First-principles data

Calculations on a neutral tin monovacancy (site 3 of 3) in ordered Sn0.5Si0.5C (#156) (36-atom simulation cell) with hybrid DFT (HSE06) (remark: doubtful: the moment doesn't fit the electron count, so bands are partly filled on this k-mesh) yield a theoretical largest energy gap near the Fermi level of 0.517 eV, a theoretical ε(lowest unoccupied) − ε(highest occupied) of 0.000 eV, a net spin magnetic moment per cell of 2.444 μB and a largest single-site spin moment (m_max) of 0.403 μB. With PET-OMat-S (machine-learned potential), we obtain for K4CdAs2 (#166) an elastic stiffness c44 of 4.93 GPa, a Voigt-Reuss-Hill Poisson ratio ν_VRH of 0.283, an aggregate compressional wave velocity V_P of 3.055 km s⁻¹, an isotropic aggregate V_S of 1.680 km s⁻¹ and a Θ_D (elastic) of 163.6 K. With DFT (PBE), we obtain for a (110) slab of Nb2CN (#123) (8.8 Å thin film) (remark: doubtful: it includes the strain energy of another functional's geometry) a surface energy of 1.2 J/m2. With rVV10, we obtain for a (11-20) slab of ordered Mg0.5Hg0.5Te (#160) (9.2 Å thin film) an ionization energy of 5.4 eV. Calculations on a sheet of HfTaS2Te2 (P2/m) (2 layers) with DFT-LDA yield a near-Fermi-level density of states (DOS, window half-width ≈ 0.2 eV) of 0.516 states/eV per atom. Calculations on TiVSi4 (#38) with rev-vdW-DF2 yield a near-Fermi-level density of states (DOS, window half-width ≈ 0.2 eV) of 0.523 states/eV per atom. With DFT-LDA, we obtain for TaTiRu2 (#51) a near-Fermi-level density of states (DOS, window half-width ≈ 0.2 eV) of 0.679 states/eV per atom. With DFT (PBE), we obtain for MnFePdPt5 (Amm2) a V/N of 15 Å³/atom. Calculations on a (100) slab of GaAl2As3 (#119) (4.1 Å thin film) with HSE06@PBE yield a theoretical direct band gap of 2.492 eV. Calculations on sulfur incorporated on the tellurium sublattice in WTiSe2Te2 (#187) (1 out of 8) with optB88-vdW yield a near-Fermi-level density of states (DOS, window half-width ≈ 0.4 eV) of 0.432 states/eV per atom. Calculations on a (11-20)-oriented film of CaMg (roughly 7 Å in thickness, a {110} face of the cubic parent, outermost calcium substituted with lanthanum) with DFT (PBE) yield a near-Fermi-level density of states (DOS, window half-width ≈ 0.2 eV) of 1.461 states/eV per atom. With DFT (PBE), we obtain for ordered Cd0.25Zn0.75O (#1) a cell parameter a of 6.402 angstrom, a b of 6.704 angstrom and a c-axis length of 10.47 angstrom. Calculations on a neutral tungsten antisite on the vanadium site in VW2N3 (#155) (24-atom simulation cell) with DFT-LDA yield a near-Fermi-level density of states (DOS, window half-width ≈ 0.4 eV) of 0.496 states/eV per atom. With PET-OMat-S (machine-learned potential), we obtain for a (100) slab of InAl2P2As (#44) (4.0 Å thin film) a surface energy of 0.6 J/m2. Calculations on Sc3In4GaBAl3N12 (#143) with optB88-vdW yield a theoretical largest energy gap near the Fermi level of 1.329 eV and a theoretical ε(lowest unoccupied) − ε(highest occupied) of 1.329 eV. With DFT (PBEsol), we obtain for lead incorporated on the copper sublattice in KY2CuS4 (#63) (1 out of 4) a cell parameter a of 3.933 angstrom, a b of 13.35 angstrom, a c-axis length of 13.93 angstrom, a ⟨d⟩ from the doped site to its 4 NNs of 2.656 angstrom and a lattice volume change on a per-atom basis of 4.160 %. Calculations on SrTaNb2O6 (#38) with DFT-LDA yield a cell parameter a of 2.889 angstrom, a b of 11.62 angstrom and a c-axis length of 7.287 angstrom. With DFT (PBE), we obtain for a (10-10) slab of wurtzite BP (5.5 Å thin film) an EA of 4.5 eV. Calculations on a neutral P vacancy (site 2 of 2) in In3Al3P2Sb4 (P3m1) (36-atom cell, from the pure elements) with DFT (PBEsol) (remark: doubtful) yield a formation energy of 2.4 eV. With DFT (PBEsol), we obtain for a neutral antimony monovacancy in In2GaAs2Sb (#156) (24-atom simulation cell) a near-Fermi-level density of states (DOS, window half-width ≈ 0.4 eV) of 0.178 states/eV per atom. With DFT (PBEsol), we obtain for a (100) slab of LaSbO4 (#60) (8.1 Å thin film) a theoretical direct band gap of 2.562 eV. With vdW-DF-cx, we obtain for a (11-20) slab of ordered Sc0.25Al0.75N (#156) (8.0 Å thin film) an EA of 2.3 eV. Calculations on a (110) slab of InBi (#216) (12.1 Å thin film) with DFT (PBEsol) yield a theoretical E_gap of 0.0 eV. Calculations on a (0001) slab of hcp Ti (9.2 Å thin film) with DFT (PBEsol) yield a near-Fermi-level density of states (DOS, window half-width ≈ 0.2 eV) of 1.685 states/eV per atom. With vdW-DF-C09, we obtain for a (100) slab of LaCuOSe (#129) (6.0 Å thin film) an EA of 2.2 eV. With BLYP, we obtain for a (010) slab of orthorhombic Mo2C (12.1 Å thin film) a near-Fermi-level density of states (DOS, window half-width ≈ 0.2 eV) of 0.649 states/eV per atom. Calculations on Cu substituting for Ir (next to 3 Ga and 6 Th) in ThIrGa (P31m) (1 in 9) with PET-OMat-S (machine-learned potential) yield a substitution energy E_sub of 1.7 eV. Calculations on LaScYSbO6 (R3) with DFT (PBE) yield a V/N of 15 Å³/atom. In experiments on KTa0.5Nb0.5O3 (alloy), the band gap is 3.6 eV. With DFT (PBEsol), we obtain for ordered KTa0.5Nb0.5O3 (#225) a theoretical largest energy gap near the Fermi level of 1.680 eV and a theoretical ε(lowest unoccupied) − ε(highest occupied) of 1.680 eV. Calculations on an isolated sheet of ZrSnS2Se2 (#10) (layer count 1) with DFT-LDA yield a work function of 6.3 eV. With PET-OMat-S (machine-learned potential), we obtain for Cd2Mn3Te5 (#160) (remark: not the ground state) a bulk modulus of 35 GPa. With EAM (force field), we obtain for a (010) slab of TiW (#65) (6.8 Å thin film) a surface energy of 1.9 J/m2.